Computed values

## Cu$_2$Cd Laves phase in P6$_3$/mmc, hexagonal, (0001) top surface, current in that plane and perpendicular to [11-20], single crystal with fully diffuse surfaces
r2SCAN + a Boltzmann size-effect model results
remark: not checked against measurements; its bulk resistivity comes from a calculation that missed its lab check
thin-film resistivity at 295 K (5 nm thick): 11.7 μΩ cm
thin-film resistivity at 295 K (10 nm thick): 9.15 μΩ cm
thin-film resistivity at 295 K (20 nm thick): 7.74 μΩ cm

## Ni2ZnGe in Fm-3m, (110) top surface, current along [1-10], single crystal with fully diffuse surfaces
r2SCAN + a Boltzmann size-effect model results
remark: not checked against measurements; its bulk resistivity comes from a calculation that missed its lab check
thin-film resistivity at 295 K (5 nm thick): 19.4 μΩ cm
thin-film resistivity at 295 K (10 nm thick): 16.7 μΩ cm
thin-film resistivity at 295 K (20 nm thick): 15.4 μΩ cm

## Ni2 Si2 Zr1 in I4/mmm, tetragonal, (100) top surface, current in that plane and perpendicular to [010], single crystal with fully diffuse surfaces
r2SCAN + a Boltzmann size-effect model results
remark: not checked against measurements; its bulk resistivity comes from a calculation that missed its lab check
thin-film resistivity at 295 K (5 nm thick): 14.0 μΩ cm
thin-film resistivity at 295 K (10 nm thick): 11.5 μΩ cm
thin-film resistivity at 295 K (20 nm thick): 10.0 μΩ cm

## In3 Pd2 in P$\bar{3}$m1, trigonal, (11-20) top surface, current along [0001], single crystal with fully diffuse surfaces
r2SCAN + a Boltzmann size-effect model results
remark: not checked against measurements; its bulk resistivity comes from a calculation that missed its lab check
thin-film resistivity at 295 K (5 nm thick): 23.5 μΩ cm
thin-film resistivity at 295 K (10 nm thick): 18.5 μΩ cm
thin-film resistivity at 295 K (20 nm thick): 15.4 μΩ cm

## fluorite-type CoSi$_2$, (001) top surface, current in that plane and perpendicular to [110], single crystal with fully diffuse surfaces
r2SCAN + a Boltzmann size-effect model results
remark: not checked against measurements; its bulk resistivity comes from a calculation that missed its lab check
thin-film resistivity at 295 K (5 nm thick): 17.0 μΩ cm
thin-film resistivity at 295 K (10 nm thick): 13.0 μΩ cm
thin-film resistivity at 295 K (20 nm thick): 10.9 μΩ cm

## L12 VRh$_3$, averaged over orientations, single crystal with fully diffuse surfaces
PBEsol + a Boltzmann size-effect model results
remark: not checked against measurements; its bulk resistivity comes from a calculation that missed its lab check
thin-film resistivity at 295 K (5 nm thick): 19.0 μΩ cm
thin-film resistivity at 295 K (10 nm thick): 14.7 μΩ cm
thin-film resistivity at 295 K (20 nm thick): 12.4 μΩ cm
thin-film resistivity at 295 K (50 nm thick): 11.0 μΩ cm

## Ag1 P1 Pd5 in P4/mmm, tetragonal, (101) top surface, current along [010], single crystal with fully diffuse surfaces
r2SCAN + a Boltzmann size-effect model results
remark: not checked against measurements; its bulk resistivity comes from a calculation that missed its lab check
thin-film resistivity at 295 K (5 nm thick): 20.3 μΩ cm
thin-film resistivity at 295 K (10 nm thick): 14.7 μΩ cm
thin-film resistivity at 295 K (20 nm thick): 11.8 μΩ cm

## D022 Al3Nb in I4/mmm, (101) top surface, current in that plane and perpendicular to [010], single crystal with fully diffuse surfaces, D022 structure
r2SCAN + a Boltzmann size-effect model results
remark: not checked against measurements; its bulk resistivity comes from a calculation that missed its lab check
thin-film resistivity at 295 K (5 nm thick): 89.6 μΩ cm
thin-film resistivity at 295 K (10 nm thick): 60.3 μΩ cm
thin-film resistivity at 295 K (20 nm thick): 43.1 μΩ cm

## Ca2 Mg1 Pd2 in Immm, orthorhombic, (110) top surface, current along [1-11], single crystal with fully diffuse surfaces
r2SCAN + a Boltzmann size-effect model results
remark: not checked against measurements; its bulk resistivity comes from a calculation that missed its lab check
thin-film resistivity at 295 K (5 nm thick): 20.9 μΩ cm
thin-film resistivity at 295 K (10 nm thick): 14.7 μΩ cm
thin-film resistivity at 295 K (20 nm thick): 11.3 μΩ cm

## FeB-type HfSi in Pnma, (010) top surface, current along [001], single crystal with fully diffuse surfaces
r2SCAN + a Boltzmann size-effect model results
remark: not checked against measurements; its bulk resistivity comes from a calculation that missed its lab check
thin-film resistivity at 295 K (5 nm thick): 48.0 μΩ cm
thin-film resistivity at 295 K (10 nm thick): 33.9 μΩ cm
thin-film resistivity at 295 K (20 nm thick): 26.1 μΩ cm

## bcc Nb, (110) top surface, current along [1-11], single crystal with fully diffuse surfaces
r2SCAN + a Boltzmann size-effect model results
remark: the phonons aren't converged
thin-film resistivity at 295 K (5 nm thick): 23.0 μΩ cm
thin-film resistivity at 295 K (10 nm thick): 21.2 μΩ cm
thin-film resistivity at 295 K (20 nm thick): 20.4 μΩ cm

## Ge2 Lu1 in Cmcm, orthorhombic, (110) top surface, current along [001], single crystal with fully diffuse surfaces
r2SCAN + a Boltzmann size-effect model results
remark: not checked against measurements; its bulk resistivity comes from a calculation that missed its lab check
thin-film resistivity at 295 K (5 nm thick): 26.8 μΩ cm
thin-film resistivity at 295 K (10 nm thick): 21.4 μΩ cm
thin-film resistivity at 295 K (20 nm thick): 18.8 μΩ cm

## Nb1 S1 in P$\bar{6}$m2, hexagonal, (11-20) top surface, current along [0001], single crystal with fully diffuse surfaces
r2SCAN + a Boltzmann size-effect model results
remark: not checked against measurements; its bulk resistivity comes from a calculation that missed its lab check
thin-film resistivity at 295 K (5 nm thick): 17.7 μΩ cm
thin-film resistivity at 295 K (10 nm thick): 15.2 μΩ cm
thin-film resistivity at 295 K (20 nm thick): 14.0 μΩ cm

## Al2 Li1 Rh1 in Fm$\bar{3}$m, cubic, (110) top surface, current in that plane and perpendicular to [1-10], single crystal with fully diffuse surfaces
r2SCAN + a Boltzmann size-effect model results
remark: not checked against measurements; its bulk resistivity comes from a calculation that missed its lab check
thin-film resistivity at 295 K (5 nm thick): 16.3 μΩ cm
thin-film resistivity at 295 K (10 nm thick): 12.6 μΩ cm
thin-film resistivity at 295 K (20 nm thick): 10.6 μΩ cm

## Cu3Ti-type Cu$_3$Sn, (011) top surface, current in that plane and perpendicular to [100], single crystal with fully diffuse surfaces, with the a axis shorter than b
r2SCAN + a Boltzmann size-effect model results
remark: not checked against measurements; its bulk resistivity comes from a calculation that missed its lab check
thin-film resistivity at 295 K (5 nm thick): 15.3 μΩ cm
thin-film resistivity at 295 K (10 nm thick): 11.0 μΩ cm
thin-film resistivity at 295 K (20 nm thick): 8.69 μΩ cm

## PtPb in P63/mmc, (10-10) top surface, current along [-12-10], single crystal with fully diffuse surfaces
r2SCAN + a Boltzmann size-effect model results
remark: not checked against measurements; its bulk resistivity comes from a calculation that missed its lab check
thin-film resistivity at 295 K (5 nm thick): 22.8 μΩ cm
thin-film resistivity at 295 K (10 nm thick): 18.3 μΩ cm
thin-film resistivity at 295 K (20 nm thick): 15.9 μΩ cm